First-principles data

nitrogen substituting for oxygen near the interface of amorphous HfO2 on amorphous InGa3Zn2O8, at a depth of 2.3 Å in amorphous InGa3Zn2O8 from interface 1 by TASK (remark: one site in one model; the glass itself may hold the carrier; includes a wider rearrangement of the stack; its depth differs with its charge; the same calculation in HSE06 missed its lab check) -> ε(+5/+4) − E_VBM, a-InGa3Zn2O8 0.19 eV
amorphous In-Zn oxide (In:Zn = 1:2), O atom (bonded to 1 In and 3 Zn; 2.53 Å from the defect) at interstitial H (charge -1; as H on metal; nearest metals Zn at 1.8 Å, In at 2.0 Å, In at 2.1 Å, Zn at 2.9 Å and Zn at 2.9 Å) by r2SCAN (remark: not checked against measurements; a learned potential made the glass; usually not the lowest form at this charge; includes a lasting rearrangement of the glass; without the cell's charged background, about 0.2 eV higher per unit of positive charge; with the core hole its sign may differ) -> O 1s binding energy shift in the initial-state approximation, relative to the O mean in the pristine film -0.01 eV, change in the atom's initial-state O 1s binding energy on introducing the defect 0.34 eV
gaseous Ru(chd)(CO)3, name: tricarbonyl(1,3-cyclohexadiene)ruthenium by binary-encounter-Bethe (BEB) theory on G0W0 levels//ωB97X-D3(BJ) (remark: not checked against measurements) -> electron-impact TICS at 70 eV 30.4 Å², electron-impact TICS at 100 eV 30.0 Å², electron-impact TICS at 200 eV 24.4 Å², electron-impact TICS at 500 eV 14.6 Å², electron-impact TICS at 1000 eV 8.95 Å²
α-cristobalite SiO2(101) with a single-silanol density of 4.9 nm⁻², band of the Si-O stretch of O bonded to Hf and Si (mixed with the Hf-O stretch of O bonded to Hf and Si; one mode per cell) at the reacting site before the step O-HfCl3* + iPrOH → O-HfCl2(OiPr)* + HCl (earlier: HfCl4 binds at O-H and loses Cl as HCl), lateral cell size 1.6 nm² by PBEsol -> avg. bond length (stretching bonds) 1.629 Å
SiH3Cl* dissociating into SiH2Cl* and H* on Ru/Si-terminated RuSi (CsCl type) (110) precovered with 6.2 CO per square nanometre, simulation cell of 0.97 nm² in the surface plane by harmonic transition-state theory on RPBE//rev-vdW-DF2 -> log₁₀(k_−1/s⁻¹), reverse step, per site with θ = 1 for each reacting adsorbate, T = 300 °C 4.7, log10 of the reactive sticking probability at 300 °C, assuming no blocking by the layer -10.6
clean Re(0001), ordered monolayer of the thiol C6H6S (R-SH → RS* + ½ H2, R = phenyl) by r²SCAN+rVV10 on rev-vdW-DF2 geometries (remark: not checked against measurements; a small difference, which magnifies errors; at one density or more, a ring has leant over, and binds through its carbons) -> ΔE per added molecule (3.81 → 4.36 molecules/nm², ΔE < 0 favorable) -0.2 eV
tetragonal ZrSiO4 (zirconium silicate) (space group I4_1/amd), nitrogen atom occupying an oxygen lattice site (N_O), total spin moment of 1 μB in the +2 charge state and 0 μB in the +1 charge state, with a metastable structure in the +2 charge state by HSE06 (remark: one charge is never the lowest (negative U); the same atoms are lower as another defect) -> configuration-coordinate difference ΔQ between the q = +2 and q = +1 equilibrium geometries 2.06 amu^½ Å, largest shift in atomic position between the relaxed +2 and +1 charge states 0.20 Å
GaN with dual cation substitution by Zn (8.33%) and Hf (8.33%) in the layered-hexagonal (h-BN-type) phase, layers held planar, wz (0001) in-plane lattice, ε_∥ = +2%, 1 SQS, Ga40Zn4Hf4N48 by r²SCAN+rVV10 -> effective coordination number of nitrogen 3.3, average bond length of N 1.917 Å
interstitial C near the interface of SiO2 on 4H-SiC(11-20), 0.7 Å into the amorphous SiO2 from interface 2, bonded to 1 C + 1 O at charge +2, bonded to 1 C + 1 O + 1 Si at charge -2, Fermi level at the VBM of 4H-SiC, against graphite by r2SCAN (remark: one site in one model; not checked against measurements) -> defect formation energy in charge state +2 0.16 eV, defect formation energy in charge state +1 1.39 eV, defect formation energy in charge state 0 1.43 eV, defect formation energy in charge state -1 4.05 eV
cubic Mg3CdTe4 (space group P-43m), manganese atom occupying a magnesium lattice site (Mn_Mg), alloy with ordered site occupancies, growth conditions best suited to forming the defect, μ_Mn − μ_Mn(elemental) = -1.17 eV, μ_Mg − μ_Mg(elemental) = -1.96 eV by r²SCAN+rVV10 with HSE06 band edges (remark: the defect may not keep this charge in a larger cell; not checked against measurements) -> defect formation energy of the +2 charge state for E_F at the valence band edge 0.61 eV
lutetium-doped P6₃mc ZnO with 1.39% substitution on the zinc sublattice (5.9×10²⁰ dopant atoms/cm³), periodically doped with neutral impurities, r2SCAN cell parameters from before doping, excluding SOC by TASK on r²SCAN geometries (remark: the same calculation in HSE06 missed its lab check) -> Burstein–Moss shift ΔE_BM (undoped host, rigid bands, same electron concentration) 0.882 eV, optical mass m_opt of the unperturbed host bands filled to the same electron concentration 0.398 m₀, bare plasma energy for the same number of electrons in the rigid bands of the undoped host 1.43 eV
pristine β-Si3N4(0001), N atom (bonded to C and W, and to Si of the surface) of intact adsorbed W(NtBu)2(NMe2)2, surface coverage 0.67 nm⁻² by r²SCAN ΔSCF on r²SCAN+rVV10 geometries (remark: its lab check passed, but had no case like this; the surface is metastable, as it has a lower form; partly dissociated, with a bond stretched by over 18%; less sure, as electrons probably drifted into a level that the hole pulls down) -> binding energy E_b of the nitrogen 1s level with respect to the vacuum level of the surface without adsorbates (calibrated to one measured line) 402.76 eV, N 1s chemical shift referenced to the substrate's own N 1s line 0.13 eV, final-state component of the N 1s CLS (referenced to the substrate line) -0.68 eV
AlN (space group P63mc), interstitial C at the threading mixed (a+c) dislocation, Burgers vector 1/3⟨11-23⟩, line along [0001], glide plane (1-100), lowest core structure found, one defect per 10.0 Å of line by HSE06 on r²SCAN geometries (remark: not checked against measurements) -> equilibrium charge state q at the dislocation core for E_F = E_VBM + E_g/2 0.00 e, thermodynamically stable defect charge state in bulk, midgap Fermi level 0.00 e, (+2/0) transition level above the bulk valence band maximum for the defect at the dislocation core 2.79 eV, (0/-1) transition level above the bulk valence band maximum for the defect at the dislocation core 3.10 eV, (-1/-2) transition level above the bulk valence band maximum for the defect at the dislocation core 3.53 eV, Fermi level above the bulk VBM at which the defect in the bulk changes between charge states +2 and +1 2.06 eV
amorphous-phase InGaZnO4, O atom (neighbours Ga at 1.84 Å (which has 4 O), Zn at 1.91 Å (4 O), Zn at 1.91 Å (4 O); 3.47 Å from the defect) at an O vacancy with one H 4.1 Å away (charge -1; as H on metal; the missing O was bonded to 2 Ga and 1 Zn; the metals nearest to the vacant site are In at 2.0 Å, In at 2.1 Å, In at 2.4 Å, Ga at 2.8 Å and Ga at 3.5 Å) by LAK ΔSCF on r²SCAN geometries (remark: not checked against measurements; a learned potential made the glass; it may ionize in a larger cell; metals trap two of the electrons, and in HSE06 such forms are almost never as stable as charge +1; without the cell's charged background, about 0.2 eV higher per unit of positive charge) -> O 1s XPS binding energy shift vs. the mean over O atoms in the defect-free film -0.48 eV
trigonal Nb2N (diniobium nitride) (space group P-31m), yttrium atom occupying a niobium lattice site (Y_Nb) by r2SCAN (remark: not checked against measurements) -> solution energy of Y relative to bulk Y and bulk Nb 0.48 eV
bare cubic TaN(100), distorted, Cl atom (bonded to B, and to Ta of the surface; one of 2 alike) of intact adsorbed BCl3, coverage 0.65 per nm² by PBEsol ΔSCF on r²SCAN+rVV10 geometries (remark: its lab check passed, but had no case like this; the thin slab distorts; the surface is metastable, as it has a lower form; the slab is probably too thin, so it may be 0.4 eV off; a bond of the surface opens) -> Cl 2p3/2 core-level binding energy relative to E_F (calibrated against one experimental peak) 200.33 eV
monoclinic ZrO2 (space group P21/c), C on O's site next to Ga on Zr's site, charge +2, spin 1/2, on the O site with 3 Zr at a mean 2.09 Å, about C1 symmetry, nucleus: Zr with 7 O at 2.05 to 2.28 Å, 3.11 Å from the atom with the most spin by r²SCAN on HSE06 geometries -> e²qQ/h (⁹¹Zr) -21.1 MHz, spin density integrated over the atom's Voronoi cell 0.007 electrons
gas-phase reaction ZnMePh → ZnMe + Ph by a collision-limit estimate on ωB97M-V//PBE0-D3(BJ) (remark: not checked against measurements) -> log10(k∞,max/s⁻¹) at 200 °C -20.1, log10(k∞,max/s⁻¹) at 300 °C -13.4, log10(k∞,max/s⁻¹) at 400 °C -8.7
hexagonal boron nitride, aluminum-carbon pair (Al_B–C_B), at the measured lattice, charge 0, spin 1/2, about C1 symmetry, nucleus: C with 3 N at 1.37 to 1.43 Å, part of the defect and with the most spin by HSE06 -> principal ¹³C hyperfine coupling constant of smallest magnitude 65.0 MHz, middle principal component of the carbon-13 HFC tensor (ordered by magnitude) 65.2 MHz, ¹³C hyperfine tensor eigenvalue with the largest absolute value 258 MHz, core spin-polarisation contribution to the ¹³C Fermi contact term -77.3 MHz
vitreous MgSiO3, one N2 molecule by PBE0-D3(BJ) on r²SCAN+rVV10 geometries (remark: not checked against measurements; a learned potential made the glass) -> median over 5 cells of the minimum solution energy (relative to the free gas, negative if bound) 0.28 eV
gaseous SbMe2(OiPr)⁺, doublet, cation of: isopropoxodimethylantimony by ωB97X-D3(BJ) -> centre-to-ligand Sb–C distance 2.112 Å, internuclear separation R(Sb–O) 1.896 Å, ∠C–Sb–C 111 degrees, narrowest C–Sb–O angle 100 degrees, largest C–Sb–O bond angle 106 degrees
Co (space group P63/mmc), (3-1-20) surface, unreconstructed, terrace ending in a close pair of planes, vicinal to (10-10), lowest-energy edge termination in PBEsol, whose least coordinated atom is Co with 7 neighbours by PBEsol (remark: not checked against measurements) -> work function Φ 4.6 eV; vs measured: Co (hcp, P63/mmc): work function 5 eV
HfO2(001) (monoclinic, clean surface), Cl atom (bonded to Ti, and to Hf of the surface) of intact adsorbed TiCl4, surface coverage 0.95 nm⁻² by r²SCAN+rVV10 (remark: the surface is metastable, as it has a lower form; at best metastable, as a reacted form is lower) -> length of the Cl–Ti bond 2.38 Å, Cl–Hf bond length to the surface 2.64 Å, height h above the top non-H atom of the adsorbate-free slab 1.4 Å
antipolar orthorhombic (Pbca) ZrO2 with Al on 6.25% of the cation sites and Ta on 6.25% of the cation sites, clamped to the polar phase's (001) plane at 0% biaxial strain, in its own lowest orientation, one quasi-random Zr28Al2Ta2O64 cell by PBEsol (remark: not checked against measurements) -> relative energy (polar Pca2_1 film = 0) 13.5 meV per formula unit
a single Nb adatom on W(100) by r²SCAN+rVV10 (remark: the slab's magnetism may be an artefact) -> shortest interatomic distance to W at the top of the lowest hopping barrier 2.35 Å, perpendicular height at the transition state for the most favourable hop, referenced to the clean surface's highest atom 1.19 Å, Bader charge at the saddle point of the lowest-barrier hop 0.38 e, magnitude of the Hirshfeld atomic spin population N↑ − N↓ of the adatom at the easiest hop's saddle point 0.06 Bohr magnetons
near-interface O vacancy in a-SiO2/β-Ga2O3(010), 1.5 Å deep in the a-SiO2 layer measured from interface 1, bonded to 2 Si by HSE06 (remark: one site in one model; a metastable level; includes a wider rearrangement of the stack; this method missed its lab check) -> ε(+2/+1) above the β-Ga2O3 valence band maximum 2.96 eV, transition level below conduction band of β-Ga2O3 (+2/+1) 1.23 eV, ε(+2/+1) − E_VBM, a-SiO2 3.44 eV, depth of the (+2/+1) defect level below the conduction band edge of amorphous SiO2 4.04 eV, ε(+1/0) above the β-Ga2O3 valence band maximum 0.95 eV, transition level below conduction band of β-Ga2O3 (+1/0) 3.24 eV
rock-salt magnesium oxide, sodium-hydrogen pair (Na_Mg–H_i), charge 0, Cs symmetry, local vibrational mode: the 2nd highest of 3, a bend or wag of H across its bond to O by HSE06 at r²SCAN's lattice -> ν_harm 1173 1/cm
decomposition of Al(CH3)2Cl* to Al(CH3)Cl* + CH3* on CO-covered Al/Ni-terminated NiAl(110) at 8.5 CO/nm², simulation cell of 0.94 nm² in the surface plane by rev-vdW-DF2 (remark: this method missed its lab check on clean surfaces' barriers; the barrier may be too high, as the path starts above the reactants' lowest state; any barrier to entering the layer is left out) -> transition-state energy relative to the gas-phase reactant 0.17 eV
alpha-gallium nitride, iron-tin pair (Fe_Ga–Sn_Ga), charge +1, spin 5/2, about Cs symmetry, nucleus: Sn with 4 N at 2.03 to 2.04 Å, part of the defect, 3.24 Å from the atom with the most spin by HSE06 -> spin density integrated over the atom's Voronoi cell 0.007 electrons, atomic s spin population ρ_s (PAW sphere) 0.002 electrons, atomic p spin population ρ_p (PAW sphere) 0.004 electrons, d-orbital spin population in the atom's PAW sphere 0.004 electrons, f-electron spin density integrated over the atomic PAW sphere 0.002 electrons
Si(110) terminated with 1 ML H (one per top Si atom) and loaded with 1.6 HF/nm², removal of one surface atom as SiF2(g), lateral cell area of 1.25 nm² by HSE06//r²SCAN+rVV10 (remark: not checked against measurements; a rebuilt layer, which a real surface needn't reach; an upper bound) -> energy required for removal at the least strongly held site found, any ligands being taken from the surface 1.47 eV
gaseous SiCl3(NiPr2), name: trichloro(diisopropylamino)silane by binary-encounter-Bethe (BEB) theory on G0W0 levels//ωB97X-D3(BJ) (remark: not checked against measurements) -> electron energy at the peak of the ionisation cross section 72 eV
Ni2Al3 (space group P-3m1), Ta migration by the vacancy mechanism, on Ni's site, paired with a vacancy of Ni, rich limits set by the pure elements or spontaneous vacancies, ignoring other compounds by r2SCAN (remark: this method missed its lab check; may not be converged with the cell's size; an upper bound; diffusion in real samples may be far faster) -> Ni-rich activation energy for diffusion via equilibrium vacancies 3.04 eV, Al-rich activation energy for diffusion via equilibrium vacancies 1.44 eV